Q: What does DD-r2SCAN give for a Ge-on-Y substitution next to a Ge-on-Y substitution in cubic yttrium oxide in Ia-3, cubic (in its lowest form at each charge) (remark: not checked against measurements)?
A: The lowest principal value of the force dipole tensor at defect charge q = -2, Fermi level at the top of the valence band (positive when it dilates the crystal) is 2.6 eV, the intermediate principal component of the defect elastic dipole in charge state -2, Fermi energy at the valence-band maximum, positive for a defect that expands the host is 7.9 eV and the maximum eigenvalue of the elastic dipole tensor P_ij for q = -2 and E_F = E_VBM (positive = expansive) is 14.6 eV.

Q: What does DD-r2SCAN give for a Sr-on-Hf substitution next to a Sr-on-Hf substitution in o-hafnium oxide in Pca2_1, orthorhombic (in its lowest form at each charge) (remark: the supercell may bias an open shell's anisotropy; not checked against measurements)?
A: The lowest eigenvalue of the elastic dipole tensor in charge state 0 (positive for lattice expansion) is 30.2 eV, the intermediate eigenvalue of the elastic dipole tensor in charge state 0 (positive for lattice expansion) is 41.4 eV and the elastic dipole tensor, max. principal value (q = 0, > 0 for expansion) is 46.8 eV.

Task: estimate the r2SCAN result for C on the Si site next to a Sc-on-Si substitution in 4H-silicon carbide (in its lowest form at each charge) (remark: not checked against measurements).
Answer: lowest principal value of the force dipole tensor at defect charge q = -1, Fermi level at the top of the valence band (positive when it dilates the crystal) -3.1 eV, intermediate principal component of the defect elastic dipole in charge state -1, Fermi energy at the valence-band maximum, positive for a defect that expands the host -1.7 eV and maximum eigenvalue of the elastic dipole tensor P_ij for q = -1 and E_F = E_VBM (positive = expansive) 4.0 eV